Calculated properties

Formula  Case  Method  Remark  Result
Cl-passivated Si0.75Ge0.25(001)-(2×1) strained to the Si lattice constant (−1.0%)  reaction SiCl2(g) + Cl* → SiCl3* (insertion in a surface bond) at a surface Si atom, 2.36 nm² slab cell  transition-state theory on ωB97M-V//r²SCAN+rVV10 with a CCSD(T) cluster correction  not checked against measurements; one random arrangement of the alloy  log10 r (r in s⁻¹ per free site), from the gas phase at 1 Torr and 400 °C -1.2; log10 r (r in s⁻¹ per free site), from the gas phase at 1 Torr and 600 °C -0.6; log10 r (r in s⁻¹ per free site), from the gas phase at 1 Torr and 800 °C -0.2; log10 r (r in s⁻¹ per free site), from the gas phase at 1 Torr and 1000 °C 0.1; log10 k (s⁻¹) for barrier crossing from the adsorbed state, 400 °C 7.7; log10 k (s⁻¹) for barrier crossing from the adsorbed state, 600 °C 8.5
amorphous indium-gallium oxide (1:2 In:Ga)  Ga atom (bonded to 4 O; 3.80 Å from the defect) at an O vacancy (charge 0; the missing O was bonded to 1 In and 2 Ga; nearest metals Ga at 1.6 Å, Ga at 1.8 Å, In at 2.2 Å, Ga at 3.2 Å and Ga at 3.5 Å)  r2SCAN meta-GGA  such values missed their lab check; a learned potential made the glass  ⁷¹Ga quadrupolar coupling constant C_Q 18.5 MHz; electric-field-gradient (EFG) asymmetry η 0.73
Si(111):H (one H per top Si atom) after 0.9 nm⁻² of the H is displaced by Br  lateral cell area of 1.15 nm²  RPBE//r²SCAN+rVV10  r2SCAN+rVV10 missed its lab check on level shifts  ΔE_vac vs. the unmodified surface (referenced to the potential deep in the slab) 0.19 eV
F2 adsorbed on α-cristobalite SiO2(101) with 2.4 OSiMe3 and 2.4 OH per nm²  coverage 0.61 per nm², intact  r²SCAN+rVV10  one of several forms of this termination; at best metastable, as a reacted form is lower in r2SCAN+rVV10  adsorbate net charge from Bader analysis -0.09 e; ΔE_vac on adsorption -0.01 eV